We ran r²SCAN+D3(BJ) on the Nb(Hf) defect (site 2 of 3) in Hf3S4Te2 (P3m1) (1 of 12 replaced) and found that its substitution energy is 2.61 eV.

We ran DFT-HSE06 on Hf4GeSi (P4/mcc) (remark: doubtful) and found that its density of states within about 0.4 eV of the Fermi level is 0.265 states/eV per atom.

When MoW2Ni3P3 (Amm2) is calculated with DFT (LDA), the density of states within about 0.4 eV of the Fermi level is 0.617 states/eV per atom.

We ran DFT-r2SCAN on the Pb(Nb) defect in ferroelectric LiNbO3 (R3c) (1 of 8 replaced) and found that its lattice constant a is 5.158 Å, its lattice constant c is 14.01 Å, its mean distance from the doped site to its 6 nearest neighbours is 2.145 Å and its change in volume per atom is 1.664 %.

We ran DFT-r2SCAN on Cd substituting for In in Pt4In (C2/c) (1 in 6) and found that its substitution energy is 0.66 eV.

We ran PBEsol+D3(BJ) on the RbPO3(100) surface (P21/c) (slab thickness = 11.9 Å) and found that its electron affinity is 1.21 eV.

When CaAl2O4 (P21/m) is calculated with DFT-HSE06, the calculated widest gap near the Fermi level is 6.778 eV and the calculated gap between filled and empty levels is 6.778 eV.

We ran DFT-r2SCAN on the Zn(Co) defect in a sheet of CoAlCl6 (1 of 4 replaced) (remark: doubtful: the cells may be in different spin or electronic states, so their differences needn't come from the stated change) and found that its lattice constant a is 6.016 Å and its change in area per atom is 5.343 %.

When the V(C)^{0} defect in ScCo2NiC (P4/mmm) (vs. pure elements, 30 atoms/cell) is calculated with DFT-PBEsol, the defect formation energy is -0.35 eV.

We ran PET-OMAD-S (machine-learned potential) on the Sn(i)^{0} defect in MgRu2Sn2 (P4/mbm) (vs. pure elements, 30 atoms/cell) and found that its defect formation energy is 3.27 eV.

When the Sb(Si) defect in Zr5Si3N (P63/mcm) (1 of 12 replaced) is calculated with r²SCAN+SOC (remark: doubtful: it includes the strain energy of another functional's geometry), the substitution energy is 0.40 eV.

When the Co(Sn) defect in rock-salt SnSe (12.5% Co doping) is calculated with DFT (LDA), the net spin moment of the cell is 2.938 μB and the largest spin moment on one atom is 2.024 μB.

We ran DFT (LDA) on the V(I)^{0} defect (site 1 of 3) in ordered MgBr0.5I1.5 (Pm) (vs. pure elements, 24 atoms/cell) (remark: doubtful: it includes the strain energy of another functional's geometry) and found that its defect formation energy is 3.89 eV.

We ran DFT-r2SCAN on the Ga(Zn) defect (site 2 of 3) in ScZn3AlO6 (R3m) (1 of 12 replaced) and found that its calculated widest gap near the Fermi level is 2.452 eV and its calculated gap between filled and empty levels is 0.000 eV.

When the Ru(Ge) defect in rutile GeO2 (1 of 16 replaced) is calculated with DFT (LDA) (remark: doubtful: it includes the strain energy of another functional's geometry), the substitution energy is 2.52 eV.

When a neutral Co vacancy (site 2 of 2) in Co4PtAl5 (P4/mmm) (40-atom cell, from the pure elements) is calculated with SOGGA (remark: doubtful: it includes the strain energy of another functional's geometry), the defect formation energy is 1.54 eV.

When the BaPtGa3(100) surface (I4mm) (slab thickness = 13.4 Å) is calculated with DFT-r2SCAN, the calculated band gap is 0.00 eV.

When the Pt2Pd7(11-20) surface (P-31m) (slab thickness = 9.5 Å) is calculated with TM, the calculated band gap is 0.00 eV.

We ran mTASK on CoPdNi (P3m1) and found that its density of states within about 0.4 eV of the Fermi level is 0.921 states/eV per atom, its spin polarisation near the Fermi level is -68.92 % and its largest spin moment on one atom is 2.138 μB.

We ran r²SCAN+rVV10 on Fe4Co3NiB4 (Amm2) and found that its density of states within about 0.4 eV of the Fermi level is 0.541 states/eV per atom, its spin polarisation near the Fermi level is -52.57 % and its largest spin moment on one atom is 2.575 μB.

When the Ag5Cu2(100) surface (C2/m) (slab thickness = 4.7 Å) is calculated with DFT-PBEsol, the density of states within about 0.2 eV of the Fermi level is 0.290 states/eV per atom.

When CoGe2 (C2/m) is calculated with HISS, the density of states within about 0.2 eV of the Fermi level is 0.317 states/eV per atom.

When Pd2Cu9Au3 (I4/mmm) is calculated with optPBE-vdW (remark: doubtful: it includes the strain energy of another functional's geometry), the energy of mixing from PdAu6 and PdCu6 in the P4/mmm structure is -42.12 meV/atom.

We ran DFT-PBEsol on the W(Ta) defect (site 2 of 2) in Ta4VMoC4 (P-1) (1 of 12 replaced) and found that its substitution energy is 0.92 eV.

When a 2D slab of Sn3PtS8 (R-3m) (2 layers thick) is calculated with rev-vdW-DF2, the cleavage energy is 0.28 J/m2.

We ran DFT-PBEsol on the IrPd5(11-20) surface (P-6m2) (slab thickness = 6.8 Å) and found that its surface energy is 2.08 J/m2.

We ran r²SCAN+SOC on S substituting for P in rock-salt InP (Fm-3m) (1 in 16) and found that its density of states within about 0.4 eV of the Fermi level is 0.409 states/eV per atom.

We ran DFT-r2SCAN on the Ta(Nb)^{0} defect in TaNbO5 (P2/m) (vs. pure elements, 28 atoms/cell) and found that its defect formation energy is -0.76 eV.

We ran DFT-r2SCAN on the (101) surface of LaCu2Zn4 (I4/mmm) (4.0 Å film) and found that its mean distance to the nearest neighbour is 2.581 Å, its distance between the film's outermost nuclei is 2.775 Å and its shortest distance between two atoms is 2.488 Å.

We ran optB88-vdW on the (001) surface of PdAg2 (Pnma) (13.6 Å film) and found that its work function is 4.84 eV.

We ran DFT-r2SCAN on TiTaCN (R3m) and found that its density of states within about 0.4 eV of the Fermi level is 0.320 states/eV per atom.

We ran DFT-HSE06 on the (100) surface of Ca4Mg (I4/m) (9.6 Å film) and found that its density of states within about 0.2 eV of the Fermi level is 0.938 states/eV per atom.